Calculated properties

crystal  space group  theory  remark  net magnetization [μB per atom]
monoclinic BeSnAsP  Cc  r2SCANh  -  0.00
KNb5Te8  C2/m  r2SCAN+rVV10  -  0.00
monoclinic WCl4  C2/m  rev-vdW-DF2  -  0.00
orthorhombic LiSn2Se3  Immm  r2SCAN+rVV10  -  0.00
KBi5S8  Cm  r2SCAN+rVV10  -  0.00
Sr2GeS4  P21  r²SCAN  -  0.00
orthorhombic HfVIr  Imma  r²SCAN  -  0.00
tetragonal Li3Ba4H10  I4/mmm  r2SCAN+rVV10  the magnetic order is undecided  0.06
Zr3PbN  Cmcm  r²SCAN  -  0.00
tetragonal Ta4W  I4/m  r2SCAN+rVV10  -  0.00
rhombohedral K2Sn(BO3)2  R-3m  r²SCAN  -  0.00
MgGeO3 ilmenite  -  HSE  -  0.00
monoclinic SrMoO4  C2/m  HSE  -  0.00
Tb4PtGa12  Im-3m  r²SCAN  4f moments left out  0.00
tetragonal Ta2MnB2  P4/mbm  r2SCAN+rVV10  -  0.00
trigonal Sr9Bi3N2  P-3m1  r2SCAN+rVV10  -  0.00
hexagonal MgMn2  P63/mmc  r²SCAN  -  0.00
Nd3AgSiS7  P63  r²SCAN  4f moments left out  0.00
orthorhombic La3IrSn  Pnma  r²SCAN  -  0.00
cubic MgBi2  Fd-3m  r2SCAN+rVV10  -  0.00
Zr3AlC  Pm-3m  r²SCAN  -  0.00
orthorhombic Mg3ZnS4  Pmn21  HSE  -  0.00
rhombohedral La2Pd15Cd2  R-3m  r²SCAN  -  0.00
B19 MoPt  -  r²SCAN  -  0.00